Computed values

formula, symmetry, system, theory, result
SnGe, P63mc, -, DFT-PBEsol, V/N 28.5 Å^3/atom
delafossite AgScO2, R-3m, -, DFT-PBEsol, total (electronic + ionic) dielectric constant 13.3
cubic FeBaO3, -, ferromagnetically ordered, revPBE, electronic density of states near the Fermi level (within about 0.4 eV) 0.238 states/eV per atom; spin polarisation near the Fermi level -19.08 %; max. atomic spin moment ms 2.910 μB
AlGa4P5, Imm2, -1.2% (001) biaxial strain, revPBE+D3(BJ), calculated energy gap 1.59 eV